Simulation summary

NiCu [Pmmn] | LAK | largest on-site spin moment 0.640 μB
Ba2ZrRuO6 [C2/m, no. 12] | DFT (PBE) | largest on-site spin moment 1.380 μB
In2NiF4 [I4/mmm, no. 139] | LDA+U (remark: not the ground state) | largest on-site spin moment 1.725 μB
Cu2CoSnS4 [C2, no. 5], using the Cu2CoSnSe4 cell parameters | DFT (PBEsol) | largest on-site spin moment 2.127 μB
ordered MnS0.5Te0.5 [Pm, no. 6], under uniaxial strain of -0.75% in the [100] direction | DFT (PBE) | largest on-site spin moment 3.746 μB | strain energy Es 0.183 meV per atom | σ (uniaxial, tension positive) -0.328 GPa
FeCl2 [C2/m, no. 12], using the MnCl2 cell parameters | DFT-LDA | largest on-site spin moment 3.347 μB [measured: unstrained FeCl2 (hexagonal, R-3m): ordered moment 4.4 μB (for Fe, neutron diffraction)]
NiAs-type MnSe [P63/mmc, no. 194] | DFT (PBE) | largest on-site spin moment 4.050 μB
KCrVO4 [Pmmn, no. 59] | DFT (r2SCAN) | largest on-site spin moment 2.850 μB